## germanium dioxide (GeO2) (No. 62), (100)-oriented surface, 9.7 Å thick layer
CHGNet 0.3.0 (machine-learned potential) results
surface energy: 0.85 J/m^2

## Y2In4O9 (No. 8)
SevenNet-l3i5 (machine-learned potential) results
polycrystalline transverse sound velocity: 2.235 km s⁻¹
Θ_D (elastic): 317.7 K

## BaMgAuZn (No. 160), neutral Mg vacancy (VMg), 32 atoms/cell
DFT-r2SCAN results
density of electronic states g(E) within roughly 0.4 eV on either side of the Fermi level: 0.571 states/eV per atom

## Rb2TeCl2Br4 (No. 87), substitutional S impurity at the Te site (STe), 1 out of 4
DFT-r2SCAN results
energy of substitution: 2.42 eV